Calculated properties

| Crystal | Symmetry | System | Theory | Remark | Result |
|---|---|---|---|---|---|
| TiSi2 | Fddd | free-standing 0.5 nm thick (111) film, with a the shortest axis and c the longest, 8 atomic layers, both faces Si-terminated and cut 0.28 Å above the next Si layer | RPBE on rescaled r2SCAN geometries | this method missed its lab check on elements' work functions; partly reconstructed from the ideal cut | Φ 4.62 eV |
| pseudomorphic Ta film on Pt(110) | - | 2 ML coverage | r2SCAN+rVV10 | the program warned about an electronic state; the slab's magnetism may be an artefact | surface work function 4.19 eV; minimum interatomic distance between the first monolayer and substrate Pt 2.72 Å; QTAIM (Bader) charge per atom of the first layer 0.87 e; top-layer spin magnetic moment per atom (Hirshfeld, absolute value) 0.44 μB; top-layer d-band center, ε_d − E_F 0.94 eV |
| Mo | Im-3m | freestanding 0.63-nm-thick (100)-oriented thin film, slab of 4 atomic layers, ordered F adlayer (10.1 atoms/nm²) on the top surface | RPBE on rescaled r2SCAN geometries | this method missed its lab check on elements' work functions | WF (avg. of top and bottom faces) 4.50 eV |
| Cu(100) slab, initially bare, with Cl surface coverage of 1.0 atoms per square nanometre | - | 1.01 nm² slab cell | r2SCAN+rVV10 | this method missed its lab check on level shifts | surface work function 4.68 eV; change in work function from the unmodified surface 0.09 eV |
| molybdenum silicide MoSi2 | I4/mmm | free-standing [001] nanowire (d = 0.77 nm), modeled as a periodic Mo9Si18 cell of 27 atoms | r²SCAN | this method missed its lab check on elements' work functions | Φ 4.45 eV |
| NbAs | I41md | free-standing 0.43 nm diameter [110] nanowire, 4 atoms per repeat, as Nb2As2 | RPBE on rescaled r2SCAN geometries | this method missed its lab check on elements' work functions | Φ 4.34 eV |
| initially clean cubic TaN(100) after adsorption of 5.2 Cl atoms per nm² | - | 0.77 nm² slab cell | rev-vdW-DF2//r2SCAN+rVV10 | r2SCAN+rVV10's magnetism here may be an artefact; the starting surface has a lower form | surface work function 5.82 eV; change in work function from the unmodified surface 2.30 eV |
| RhAl intermetallic | Pm-3m | free-standing [100] nanowire (d = 0.48 nm), modeled as a periodic Al2Rh2 cell of 4 atoms | RPBE on rescaled r2SCAN geometries | this method missed its lab check on elements' work functions | Φ 3.91 eV |
| Ru(10-10) slab, initially bare, with O surface coverage of 13.1 atoms per square nanometre | - | 0.92 nm² slab cell | r2SCAN+rVV10 | r2SCAN+rVV10's magnetism here may be an artefact; this method missed its lab check on level shifts | surface work function 6.99 eV; change in work function from the unmodified surface 2.13 eV |
| initially bare TiN(100), after adsorbing 1.4 H per nm² | - | 0.71 nm² cell | RPBE//r2SCAN+rVV10 | - | surface work function 3.49 eV; change in work function from the unmodified surface 0.85 eV |
| pseudomorphic Zr on TiN(111), θ_O = 1 ML on the sites of the next N plane | - | 3 ML coverage | r2SCAN+rVV10 | an idealized termination | surface work function 4.45 eV; minimum interatomic distance between the first monolayer and substrate O 2.33 Å; QTAIM (Bader) charge per atom of the first layer 0.63 e; top-layer spin magnetic moment per atom (Hirshfeld, absolute value) 0.52 μB; top-layer d-band center, ε_d − E_F 1.66 eV |
| Al(111) slab, initially bare, with S surface coverage of 4.8 atoms per square nanometre | - | 0.83 nm² slab cell | rev-vdW-DF2//r2SCAN+rVV10 | r2SCAN+rVV10 missed its lab check on level shifts | surface work function 4.81 eV; change in work function from the unmodified surface 0.57 eV |
| Mo3Al | Pm-3n | free-standing 0.19 nm thick (100) film, 1 atomic layer, both faces Al/Mo-terminated | RPBE on rescaled r2SCAN geometries | this method missed its lab check on elements' work functions | Φ 3.93 eV |
| Ta | Im-3m | freestanding 0.66-nm-thick (100)-oriented thin film, 4 ML thick | RPBE on rescaled r2SCAN geometries | this method missed its lab check on elements' work functions | Φ 3.71 eV |
| Al3Ti | I4/mmm | free-standing 0.64 nm thick (001) film, D022 structure, 3 atomic layers, both faces Al-terminated | r²SCAN | this method missed its lab check on elements' work functions | Φ 4.29 eV |
| an adlayer of SiCl on Si-terminated Mo3Si(110) | - | 1.35 nm² cell | rev-vdW-DF2 | - | work function of the adsorbate-covered surface at 9.6 per nm² 5.38 eV; Bader net charge per adsorbed species (mean) at 9.6/nm² -0.07 e; work function of the adsorbate-covered surface at 11.8 per nm² 5.62 eV; Bader net charge per adsorbed species (mean) at 11.8/nm² -0.08 e |